Computed values

| Crystal | Space group | Case | Functional | Average volume per atom [A^3/atom] |
|---|---|---|---|---|
| Nb2C | P-3m1 | at 6 GPa | DFT (LDA) | 13.3 |